Computed values

crystal & space group & case & method & remark & result \\
\hline
Sc2InAlN4 & P3m1 & - & DFT-PBEsol & - & lowest optical-branch frequency at the BZ center (negative for an imaginary mode) 83.91 cm^-1; direction-averaged optical dielectric constant 6.438; polarization-averaged long-wavelength refractive index 2.537; n_e − n_o 0.067 \\
Ca3W2N6 & I4/mmm & - & PET-MAD-S 1.6 (machine-learned potential) & - & mean atomic volume 13.4 Å³/atom \\
tetragonal intermetallic MoPt2Zn & P4/mmm, tetragonal & fixed MoRh2Zn cell & PET-OMat-S (machine-learned potential) & - & lowest optical-branch frequency at the BZ center (negative for an imaginary mode) 104.2 cm^-1 \\
Ti2NiAl9 & P-1 & - & DFT-PBEsol & - & mean atomic volume 15.3 Å³/atom \\
Li5TlO4 & P2/m & - & hybrid DFT (HSE06) & - & formation enthalpy -1.61 eV atom⁻¹ \\
cubic intermetallic TiNi2 & Fd-3m, cubic & - & PET-OMat-S (machine-learned potential) & - & G_VRH 90.73 GPa; isotropic Young's modulus in the Voigt–Reuss–Hill (VRH) scheme 233.6 GPa; single-crystal elastic constant C11 273.1 GPa; single-crystal elastic constant C12 137.9 GPa; single-crystal elastic constant C44 110.5 GPa; Poisson's ratio from the Hill-averaged bulk and shear moduli 0.287 \\
orthorhombic intermetallic CoPt2Cu & Pmmm, orthorhombic & - & SevenNet-0 (machine-learned potential) & - & lowest optical-branch frequency at the BZ center (negative for an imaginary mode) 67.27 cm^-1 \\
orthorhombic molybdenum monoarsenide & Cmcm, orthorhombic & - & PET-OMat-S (machine-learned potential) & - & mean atomic volume 16.7 Å³/atom \\
anatase titanium dioxide & - & shear strain of +3% between the [001] and [100] directions & DFT (r2SCAN) & - & strain energy 1.621 meV per atom; shear stress 1.523 GPa \\
LaAgMg3In2 & P-4m2 & - & r2SCAN+SOC & - & formation enthalpy -0.29 eV atom⁻¹ \\
orthorhombic Li2TiSe3 (lithium titanium selenide) & Imm2, orthorhombic & - & DFT (r2SCAN) & without LO-TO splitting & maximum zone-center phonon frequency (no LO-TO splitting) 376 cm^-1 \\
rhombohedral potassium tin tribromide & R3c, rhombohedral & - & vdW-DF-cx & - & harmonic mean of the directional hole effective masses 0.326 m₀; G_VRH 3.70 GPa; isotropic Young's modulus in the Voigt–Reuss–Hill (VRH) scheme 10.43 GPa; single-crystal elastic constant C11 31.78 GPa; single-crystal elastic constant C12 22.02 GPa; single-crystal elastic constant C13 17.42 GPa \\
orthorhombic Sn7C (tin carbide) & Pmm2, orthorhombic & - & hybrid DFT (HSE06) & - & mean atomic volume 29.3 Å³/atom \\
WNi2 & P6/mmm & - & AM05 & - & formation enthalpy -0.07 eV atom⁻¹ \\
trigonal KGeO6I & P312, trigonal & - & PBE0 & - & calculated E_g 5.55 eV \\
rhombohedral Ti2MnB6 (titanium manganese boride) & R-3m, rhombohedral & - & hybrid DFT (HSE06) & - & mean atomic volume 8.5 Å³/atom \\